| crystal | symmetry | case | theory | remark | result |
|---|---|---|---|---|---|
| yttrium zirconium nitride YZr2N3 | No. 164 | - | SCAN+rVV10 | - | density of states within about 0.2 eV of the Fermi energy 0.257 states/eV per atom |
| yttrium ruthenium aluminum silicide YRu2AlSi | No. 107 | - | GGA-PBEsol | - | lowest optical phonon frequency at Γ (imaginary shown as negative) 103.8 1/cm |
| WRuSiGe3 | No. 8 | - | GGA-PBEsol | - | bulk modulus B_0 184 GPa |
| Ca2Ag3Ga | Cm | - | GGA-PBEsol | - | heat of formation -0.35 eV per atom |
| Sr-Ir-Zn compound SrIrZn2 | No. 160 | biaxial ε_∥ = -3%, (0001) plane | GGA-PBEsol | - | mean atomic volume 20.7 Å³ per atom |
| LaHgO6I | No. 149 | - | rVV10 | - | mean atomic volume 15.5 Å³ per atom |
| AgAl3Sb2Te2 | No. 115 | - | r²SCAN | - | heat of formation -0.34 eV per atom |
| Fr2MoOCl5 | I4mm | - | GGA-PBEsol | - | magnetic moment 0.11 μB/atom |
| Mo-In compound Mo3In | No. 223 | - | PET-OMat-S (machine-learned potential) | - | longitudinal wave speed c_L in a polycrystal 5.542 km/s; polycrystalline shear wave velocity 2.826 km/s; θ_D^el 369.2 K |
| hafnium tin oxide HfSnO4 | No. 119 | - | r²SCAN | - | mean atomic volume 13.8 Å³ per atom |
| BaAsH | R3m | - | r²SCAN | - | heat of formation -0.91 eV per atom |
| Ta3NbAs4S4 | Pm | - | MACE-MPA-0 (machine-learned potential) | without LO-TO splitting | highest-frequency Γ mode without LO–TO splitting 288 1/cm |
| Ti4Co3Cu | Pmmm | +3% shear strain between [100] and [010] | r2SCAN+rVV10 | doubtful | computed bandgap energy 0.00 eV |
| Nb-Pt compound Nb2Pt3 | No. 71 | - | LDA | - | heat of formation -0.71 eV per atom |
| lithium potassium indium chloride Li2KInCl6 | No. 148 | - | DD-r2SCANH | - | computed direct gap E_g,dir 7.685 eV |
| zinc magnesium oxide Zn2MgO3 | No. 164 | - | r²SCAN | - | heat of formation -2.05 eV per atom |